First-principles data

DFT (r2SCAN) run on WTaS3Se (Pm), H_{i}^0 defect, vs. pure elements, 24 atoms/cell (remark: doubtful: it includes the strain energy of another functional's geometry) finished: E_form = -0.20 eV